Calculated properties

According to PET-OMAD-S (machine-learned potential), matlockite-type PbFI has a c44 of 3.15 GPa, a Hill-averaged Poisson ratio of 0.255, an aggregate compressional wave velocity V_P of 1.816 km s⁻¹, a v_t (polycrystal) of 1.042 km s⁻¹ and a Θ_D (elastic) of 115.6 K.